DFT results

A C atom (in C2H6In; bonded to 3 H and In; one of 2 alike) of the adsorbed product of the step O-H* + InMe3 → O-InMe2* + CH4 on (-111) face of monoclinic-phase ZrO<sub>2</sub> hydroxylated to 2.3 terminal and 2.3 bridging OH nm⁻² with 2.3 coadsorbed H<sub>2</sub>O nm⁻² (coverage = 0.75/nm2) was studied in r2SCAN ΔSCF on r2SCAN+rVV10 geometries (remark: its lab check passed, but had no case like this; the product may have lower forms), where its C 1s binding energy (referenced to the vacuum level of the adsorbate-free surface, calibrated to one measured line) equals 288.74 eV.
A C atom (in C6H18AlN3; bonded to 3 H and N; C-N 1.46 Å; one of 4 alike) of reacted Al(NMe2)3 (inserted into a surface Ge-Si bond) on Si0.5Ge0.5(100)-(2×1), with one H on each dimer atom (coverage 0.82 per nm²) was studied in PBEsol ΔSCF on r2SCAN+rVV10 geometries (remark: its lab check passed, but had no case like this; one random arrangement of the alloy; other products may be lower), where its C 1s binding energy (referenced to the vacuum level of the adsorbate-free surface, calibrated to one measured line) equals 289.72 eV.
A C atom (in C5H8N2; bonded to H, C and N; one of 2 alike) of reacted 1,3-dimethylimidazol-2-ylidene (turned into C5H8N2O (with O from the slab, with no bond to the surface)) on clean Cu<sub>2</sub>O(111) surface (coverage = 0.81/nm2) was studied in HSE06 ΔSCF on r2SCAN+rVV10 geometries (remark: its lab check passed, but had no case like this; another termination may be more stable; the surface is metastable, as it has a lower form; includes a rearrangement of the slab; other products may be lower; less sure, as electrons probably drifted into a level that the hole pulls down), where its C 1s binding energy (referenced to the vacuum level of the adsorbate-free surface, calibrated to one measured line) equals 291.48 eV.
A C atom (in C3H7O2V; bonded to 3 H and C; one of 2 alike) of the adsorbed product of the step O-VO(OiPr)2* + H → O-VO(OiPr)* + iPrOH (earlier: VO(OiPr)3 binds at O-H and loses OiPr as iPrOH) on α-cristobalite SiO<sub>2</sub>(101) with 4.9 Q³ silanols/nm² (coverage = 0.61/nm2) was studied in HSE06 ΔSCF on r2SCAN+rVV10 geometries (remark: its lab check passed, but had no case like this; the product may have lower forms), where its C 1s binding energy (referenced to the vacuum level of the adsorbate-free surface, calibrated to one measured line) equals 289.95 eV.